1. BaPd2S4 (P21/m), -1.6% biaxial strain in the (001) plane: r²SCAN lattice parameter a 6.642 Å, b-axis lattice constant 6.708 Å, c-axis length 7.410 Å, ρ_calc 5.130 g cm⁻³, average nearest-neighbour interatomic distance 2.379 Å, smallest first-neighbour distance of palladium 2.323 Å